First-principles data

We ran DFT (r2SCAN) on K₂O₁₂Pt₃Pu [R3̄m] and found that its site moments (Pt) is 0.29 μB and its site moments (Pu) is -1.25 μB.
When NiTeSe [P3m1] is calculated with r2SCAN+rVV10, the nearest neighbours (Ni–Se) is 2.43 Å and the nearest neighbours (Ni–Te) is 2.53 Å.
When CoSc₂ [I4/mcm] is calculated with DFT (r2SCAN), the interband ε2 (0.5 eV) is 65, the interband ε2 (0.75 eV) is 41, the interband ε2 (1 eV) is 31, the interband ε2 (1.25 eV) is 28, the interband ε2 (1.5 eV) is 24 and the interband ε2 (2 eV) is 21.
When AgMnO₄Pd [Imma] is calculated with r2SCAN+U, the mean electron effective mass is 0.65 m_e.
We ran DFT (r2SCAN) on SrRh2PdGa4 [R-3m] and found that its volume is 18 Å³/atom.
We ran r2SCAN+U on AlMn₂O₇Sr₂Y [Ima2] and found that its largest spin moment within a sphere is 4.00 μB and its best other order less best altermagnet is -0.4 meV per magnetic atom.
We ran DFT (r2SCAN) on Sr3MgTa2O9 [P-3m1] and found that its shear modulus is 94.7 GPa, its Young's modulus is 236 GPa, its Poisson ratio is 0.25, its density is 6.84 g/cm³, its hydrostatic bulk modulus is 155 GPa and its universal anisotropy index is 0.01.
When Na2ZnFe(PO4)2 [P21/c] is calculated with r2SCAN+U, the nearest neighbours (P–O) is 1.53 Å, the nearest neighbours (Zn–O) is 1.96 Å, the nearest neighbours (Fe–O) is 1.99 Å and the nearest neighbours (Na–O) is 2.30 Å.